Relaxed structures from a DFT study of the reaction Si2Cl6* → 2 SiCl3* on Ni-terminated δ-Ni2Si(100) (axes b < a < c) precovered with 1.9 CH2CHCH2 per nm²

They can include metastable forms and reference structures, such as a clean host or a free molecule. Learned potentials proposed many of the starting structures, and made any amorphous part.

A slab (C6H10Ni48Si24), relaxed in rev-vdW-DF2 with the first 32 atoms held:
88
Lattice="10.2355 0 0 -0.551 10.2207 0 0 0 25" pbc="T T F"
Ni 0.311 1.679 6
Ni 7.85 4.234 6
Ni 5.154 6.789 6
Ni 2.457 9.344 6
Ni 4.737 0.949 6.646
Ni 2.041 3.504 6.646
Ni 9.58 6.059 6.646
Ni 6.883 8.614 6.646
Si 9.008 0.055 6.872
Si 6.311 2.61 6.872
Si 3.615 5.165 6.872
Si 0.918 7.72 6.872
Si 2.542 1.332 7.232
Si -0.155 3.887 7.232
Si 7.384 6.443 7.232
Si 4.687 8.998 7.232
Ni 8.507 2.226 7.459
Ni 5.81 4.782 7.459
Ni 3.114 7.337 7.459
Ni 0.417 9.892 7.459
Ni 6.777 0.401 8.104
Ni 4.081 2.956 8.104
Ni 1.384 5.511 8.104
Ni 8.923 8.067 8.104
Ni 0.762 2.154 8.508
Ni 8.3 4.709 8.508
Ni 5.604 7.264 8.508
Ni 2.907 9.819 8.508
Ni 9.268 0.329 9.154
Ni 6.571 2.884 9.154
Ni 3.874 5.439 9.154
Ni 1.178 7.994 9.154
Si 7.139 8.879 9.216
Si 4.998 1.245 9.355
Si 2.305 3.783 9.363
Si 9.853 6.336 9.363
Si 8.745 2.478 9.721
Si 0.648 10.144 9.748
Si 6.052 5.004 9.818
Si 3.332 7.589 9.811
Ni 2.772 1.578 9.916
Ni 0.077 4.136 9.918
Ni 7.636 6.69 9.889
Ni 4.929 9.276 9.868
Ni 4.471 3.396 10.532
Ni 1.798 5.931 10.525
Ni 7.209 0.988 10.716
Ni 9.458 8.512 10.652
Ni 0.291 1.686 10.985
Ni 7.891 4.103 11.116
Ni 5.144 6.77 11.093
Ni 2.372 9.386 11.086
Ni 6.831 8.569 11.381
Ni 4.728 0.887 11.579
Ni 1.989 3.456 11.592
Ni 9.5 6.046 11.589
Si 8.379 10.197 11.93
Si 4.606 8.918 12.129
Si 2.518 1.298 12.223
Si -0.195 3.868 12.222
Ni 5.772 4.669 12.244
Si 7.306 6.367 12.178
Ni 3.002 7.297 12.231
Si 3.531 5.083 12.328
Si 6.298 2.441 12.397
Si 0.747 7.69 12.363
Ni 0.318 9.969 12.576
Ni 8.611 2.132 12.689
Ni 4.051 2.883 12.881
Ni 1.307 5.487 12.873
Ni 6.756 0.123 13.032
Ni 8.649 8.065 12.993
C 0.814 0.627 14.449
H 5.73 8.053 14.507
C 9.717 1.175 14.585
C 9.34 2.524 14.626
H 1.616 1.347 14.655
C 6.499 8.797 14.748
H 8.936 0.448 14.778
H -0.118 3.282 14.759
C 7.844 8.249 14.835
H 8.364 2.781 15.049
H 0.409 9.914 15.01
C 6.029 10.086 15.056
H 7.841 7.208 15.185
H 4.954 10.204 15.22
H 8.573 8.852 15.394
H 7.207 0.577 15.599
